{"formula": "H interstitial close to the Si(111)/Si3N4 interface", "case": "5.4 Å into the amorphous Si3N4 from interface 1, bonded to 1 N at charge +1, bonded to 1 Si at charge -1", "xc": "hybrid DFT (HSE06)", "remark": "one site in one model; shallow levels aren't counted; its depth differs with its charge", "stable charge with the Fermi level at the VBM of Si [e]": 1, "stable charge with the Fermi level at the CBM of Si [e]": -1}
{"formula": "a Si dangling bond (backed by three Si) with B in place of the Si near the interface of HfSiO4 on Si(001)", "case": "0.6 Å into the Si from interface 2, the lower (001) face of Si against HfSiO4", "xc": "TASK", "remark": "one site in one model; shallow levels aren't counted", "stable charge with the Fermi level at the VBM of Si [e]": 0.00, "stable charge with the Fermi level at the CBM of Si [e]": -1}